Calculated properties

We ran Boltzmann equation in PET-MAD, on a structure that the potential relaxed and DFT didn't on Ag2In2Mo9Se11 in C2/c, no. 15 (temperature: 300) and found that its mode-averaged relative phonon linewidth ⟨Γ/ω⟩ (MLFF + BTE, 300 K) is 9.21 %.
We ran Boltzmann equation in PET-MAD, on a structure that the potential relaxed and DFT didn't on Cs2Cu2SiTe4 in C2/c (temperature: 300) and found that its mode-averaged relative phonon linewidth ⟨Γ/ω⟩ (MLFF + BTE, 300 K) is 15.55 %.
We ran Boltzmann equation in PET-OMat, on a structure that the potential relaxed and DFT didn't on MgInTeI in R3m (temperature: 300) and found that its mode-averaged relative phonon linewidth ⟨Γ/ω⟩ (MLFF + BTE, 300 K) is 10.00 %.
We ran Boltzmann equation in PET-MAD, on a structure that the potential relaxed and DFT didn't on KAsS2 in C2/c (temperature: 300) and found that its mode-averaged relative phonon linewidth ⟨Γ/ω⟩ (MLFF + BTE, 300 K) is 9.72 %.
When TlPbBi2NiNb3O13 in P1 (temperature: 300) is calculated with Boltzmann equation in PET-OMat, on a structure that the potential relaxed and DFT didn't, the mode-averaged relative phonon linewidth ⟨Γ/ω⟩ (MLFF + BTE, 300 K) is 4.39 %, the relative weight of the Wigner coherence term in κ_lat at 300 K (BTE with an ML interatomic potential) is 43.58 %, the relative contribution of four-phonon processes to the scattering of heat-carrying modes at 300 K, from the Boltzmann transport equation with a machine-learned potential is 13.4 % and the phonon mean free path at which the normalized cumulative κL reaches 0.5 (BTE with an MLFF, T = 300 K) is 3.4 nm.
We ran Boltzmann equation in PET-MAD, on a structure that the potential relaxed and DFT didn't on Cs3KAg2Si3Te9 in P213 (temperature: 300) and found that its mode-averaged relative phonon linewidth ⟨Γ/ω⟩ (MLFF + BTE, 300 K) is 13.64 %.
We ran Boltzmann equation in PET-MAD, on a structure that the potential relaxed and DFT didn't on Cs4HfSnCl12 in P4/mmm, no. 123 (temperature: 300) and found that its mode-averaged relative phonon linewidth ⟨Γ/ω⟩ (MLFF + BTE, 300 K) is 9.00 %.
We ran Boltzmann equation in PET-OMat, on a structure that the potential relaxed and DFT didn't on GdCuO2 in R-3m (temperature: 300) and found that its mode-averaged relative phonon linewidth ⟨Γ/ω⟩ (MLFF + BTE, 300 K) is 2.97 %, its relative weight of the Wigner coherence term in κ_lat at 300 K (BTE with an ML interatomic potential) is 0.83 %, its relative contribution of four-phonon processes to the scattering of heat-carrying modes at 300 K, from the Boltzmann transport equation with a machine-learned potential is 17.0 % and its phonon mean free path at which the normalized cumulative κL reaches 0.5 (BTE with an MLFF, T = 300 K) is 138.4 nm.